Simulation summary

[DFT (LDA)] PbGeO4 in Cmmm: unit-cell parameter a = 6.564 angstrom, cell length b = 6.684 angstrom, lattice parameter c = 3.127 angstrom, density ρ = 8.322 g cm⁻³, mean nearest-neighbour (NN) spacing = 1.931 angstrom
[DFT-PBE] LaYCu2O4 in C2/m: unit-cell parameter a = 11.61 angstrom, cell length b = 3.700 angstrom, lattice parameter c = 6.432 angstrom, density ρ = 5.119 g cm⁻³, mean nearest-neighbour (NN) spacing = 1.958 angstrom, β (conventional cell) = 100.4 deg
[DFT-PBE] CoZr3Ni2Si3 in P3m1: unit-cell parameter a = 3.964 angstrom, lattice parameter c = 11.10 angstrom, density ρ = 5.873 g cm⁻³, mean nearest-neighbour (NN) spacing = 2.476 angstrom
[DFT-PBEsol] LiLaMo2O8 (lithium lanthanum molybdenum oxide) in I-4, at 2 GPa: unit-cell parameter a = 5.232 angstrom, lattice parameter c = 11.17 angstrom, density ρ = 5.058 g cm⁻³, mean nearest-neighbour (NN) spacing = 1.884 angstrom, shortest O nearest-neighbour distance = 1.776 angstrom, distance from oxygen to the furthest atom in its first coordination sphere = 1.782 angstrom
[DFT-PBEsol] InGaO3 (indium gallium oxide) in R32, +1% biaxial strain in the (0001) plane: unit-cell parameter a = 5.337 angstrom, lattice parameter c = 13.79 angstrom, density ρ = 6.814 g cm⁻³, mean nearest-neighbour (NN) spacing = 2.040 angstrom, shortest In nearest-neighbour distance = 2.101 angstrom, distance from indium to the furthest atom in its first coordination sphere = 2.287 angstrom
[DFT-r2SCAN] Pd2Si (palladium silicide) in P-62m: unit-cell parameter a = 6.474 angstrom, lattice parameter c = 3.510 angstrom, density ρ = 9.420 g cm⁻³, mean nearest-neighbour (NN) spacing = 2.462 angstrom, shortest Pd nearest-neighbour distance = 2.413 angstrom, distance from palladium to the furthest atom in its first coordination sphere = 2.854 angstrom [experimental value: a = 6.49, c = 3.45 Å (C22 type), density = 9.59 g/cm³]
[DFT-PBE] CdHgSSe in P3m1, +0.75% uniaxial strain along [11-20]: unit-cell parameter a = 4.309 angstrom, lattice parameter c = 7.045 angstrom, density ρ = 6.182 g cm⁻³, mean nearest-neighbour (NN) spacing = 2.622 angstrom, shortest Se nearest-neighbour distance = 2.684 angstrom, distance from selenium to the furthest atom in its first coordination sphere = 2.703 angstrom
[DFT (LDA)] Ge2Pb3C3Sn2 in R3m: unit-cell parameter a = 3.597 angstrom, lattice parameter c = 56.37 angstrom, density ρ = 8.206 g cm⁻³, mean nearest-neighbour (NN) spacing = 2.360 angstrom
[DFT-PBE] HfTaC2 in P2/m, +3.6% uniaxial strain along [100]: unit-cell parameter a = 5.789 angstrom, cell length b = 3.204 angstrom, lattice parameter c = 7.819 angstrom, density ρ = 13.17 g cm⁻³, mean nearest-neighbour (NN) spacing = 2.271 angstrom, shortest Hf nearest-neighbour distance = 2.292 angstrom [experimental value: unstrained Ta0.5Hf0.5C (alloy, rock salt, Fm-3m): density = 13.6 g/cm³ (X-ray diffraction)]
[DFT-PBEsol] HfZrNi2Al2 in P-62m: unit-cell parameter a = 6.831 angstrom, lattice parameter c = 6.876 angstrom, density ρ = 7.907 g cm⁻³, mean nearest-neighbour (NN) spacing = 2.553 angstrom
[DFT-PBEsol] Sc12MnCoTe4 in P-62m: unit-cell parameter a = 7.624 angstrom, lattice parameter c = 7.489 angstrom, density ρ = 5.127 g cm⁻³, mean nearest-neighbour (NN) spacing = 2.796 angstrom, shortest Co nearest-neighbour distance = 2.584 angstrom, distance from cobalt to the furthest atom in its first coordination sphere = 2.584 angstrom
[DFT-PBEsol] AlGaCO in R3m, at 20 GPa: unit-cell parameter a = 3.166 angstrom, lattice parameter c = 14.60 angstrom, density ρ = 4.902 g cm⁻³, mean nearest-neighbour (NN) spacing = 1.876 angstrom, shortest C nearest-neighbour distance = 1.866 angstrom, distance from carbon to the furthest atom in its first coordination sphere = 1.869 angstrom